Computed values

compound & symmetry & theory & maximum local spin moment [μ_B] \\
\hline
LaNi3O7Sr2 & No. 25 & DFT-r2SCAN & 1.460 \\
Ca4FeO8W & No. 65 & PBE+U & 3.740 \\
CuF12Mn3Rb4 & No. 38 & DFT-r2SCAN & 4.610 \\
Ag2Li2O4V & No. 38 & DFT-r2SCAN & 0.000 \\